First-principles data

At the PBEsol level, SnGeSi₂O₈ [Cmm2, #35] (under uniaxial strain of +1.2% in the [100] direction) shows an a-axis lattice constant of 6.202 Å, a b-axis lattice constant of 6.280 Å, a unit-cell parameter c of 5.745 Å, a crystallographic density Dx of 5.573 g/cc, an average nearest-neighbor distance ⟨dNN⟩ of 1.817 Å and a minimum first-shell distance around Si of 1.772 Å.

According to PBEsol, intermetallic Cu₄PdNiSn₂ [Pmm2, #25] has a formation energy from the elements of -0.15 eV/atom.

According to PET-MAD-S 1.6+D3(BJ) (machine-learned potential), HfSiC₂ [P6₃mc, #186] (remark: without LO-TO splitting) has a maximum zone-center phonon frequency (no LO-TO splitting) of 898 cm^-1.

At the PBEsol level, GeSi₇C₇Sn [P3m1, #156] (under uniaxial strain of -1% in the [0001] direction) shows an average DOS within approximately ±0.4 eV of the Fermi level of 0.129 states/eV per atom, an elastic strain energy of 1.513 meV per atom and a uniaxial stress (tension positive) of -3.567 GPa.

At the HSE06@PBE level, GeSi₅C₆ [P3m1, #156] (-4.5% (0001) biaxial strain) shows a computed lowest direct band-gap energy E_dir of 4.018 eV.

At the LDA level, Hf₂TiS₆ (hafnium titanium sulfide) [P3̄m1, #164] ((0001) biaxial strain, ε∥ = +1.6%, ε⊥ = 0) shows a computed lowest direct band-gap energy E_dir of 0.257 eV.

At the PBE level, KInBrI [R3m] (at 1.5 GPa) shows an average electron effective mass of 0.40 mₑ.

At the r²SCAN level, HfWN [P31m] (+2.4% biaxial strain in the (11-20) plane, other dimensions held) shows an average nearest-neighbor distance ⟨dNN⟩ of 2.151 Å, a minimum first-shell distance around N of 2.081 Å and a longest N–X distance (X = first-shell neighbor) of 2.278 Å.